Hg2GeF6 in C2/m by PBE0 → mean atomic volume 17.8 A^3/atom